Computed values

ordered Cd0.2Zn0.8Se (space group I-4, No. 82)
functional: r2SCAN+rVV10
mean linear thermal expansion coefficient at 300 K within the full quasi-harmonic approximation (r2SCAN): 6.9 ×10⁻⁶ K⁻¹
proportion of the positive part of the thermal expansion coefficient α at 300 K cancelled by phonons with Grüneisen parameter γ < 0, from the r2SCAN functional: 25 %